{"formula": "slab of Pca2_1 Hf0.5Zr0.5O2(111) in contact on both sides with the (111) surface of short-circuited platinum electrodes", "case": "6 cation planes thick, ordered alloy, fcc Pt strained to fit the film, abrupt single-domain model, polarization counted from cubic fluorite, with 1/2 N added for each outermost cation at its top interface, polarized away from the top interface, planes counted from the interface that the polarization points away from", "xc": "r2SCAN+rVV10", "remark": "not checked against measurements; an electrode reconstructed", "mean cation Bader charge q_Bader in cation plane 1 [e]": 2.64, "mean cation Bader charge q_Bader in cation plane 2 [e]": 2.68, "mean cation Bader charge q_Bader in cation plane 3 [e]": 2.67, "mean cation Bader charge q_Bader in cation plane 4 [e]": 2.67, "mean cation Bader charge q_Bader in cation plane 5 [e]": 2.67, "mean cation Bader charge q_Bader in cation plane 6 [e]": 2.58}